{"compound": "2H-WSe₂", "space_group": "#194", "system": "Ta_W–Cl_Se complex, 2H polytype, lattice fixed to experiment, defect charge 0, point group Cs", "method": "r2SCAN meta-GGA", "mean distance from Cl to 2 W neighbours (for the defect's Cl) [Å]": 2.469, "net spin moment [μB]": 0}